Calculated properties

crystal; space group; system; functional; remark; mean absolute local magnetic moment [μ_B]; maximum absolute atomic magnetic moment [μ_B]
Co2Si; No. 62; Co lattice sites left vacant at random, 9% of Co sites or 6.2 defects per 100 total sites, initial magnetic moments parallel; r2SCAN on PBEsol geometries; "any ferromagnetism of this host is weak, and may not be real; this functional tends to overestimate metals' moments"; 0.46; 1.20